Q: What does r²SCAN ΔSCF on r²SCAN+rVV10 geometries give for a surface Si atom (bonded to Si, and to 2 F and N of the adsorbate; 1.2 Å above the adsorbate-free surface's top heavy atom) beside reacted NF3 (split into FN (on Si) and 2 × F (on Si)) on dimerized Si(100) (2×1) with a monolayer of H, one on each dimer atom (areal coverage of 0.85 per square nanometer) (remark: other products may be lower)?
A: The core-level Si 2p3/2 binding energy (from the vacuum level of the adsorbate-free surface, calibrated to one measured line) is 106.91 eV, the core-level Si 2p3/2 binding-energy shift (relative to the substrate's own line) is 3.07 eV, the initial-state part of the Si 2p3/2 shift (relative to the substrate's own line) is 1.60 eV and the final-state (screening) part of the Si 2p3/2 shift (relative to the substrate's own line) is 1.47 eV.

Q: What does PBEsol ΔSCF on r²SCAN+rVV10 geometries give for a surface Si atom (bonded to 3 Co and 2 Si, and to F of the adsorbate; level with the adsorbate-free surface's top heavy atom; one of 2 alike) beside intact adsorbed TiF4 on bare CoSi2(111), ending in a Si-Co-Si trilayer (coverage 0.91 per nm²) (remark: its lab check passed, but had no case like this)?
A: The core-level Si 2p3/2 binding energy (from the Fermi level, calibrated to one measured line) is 99.96 eV and the core-level Si 2p3/2 binding-energy shift (relative to the substrate's own line) is 0.38 eV.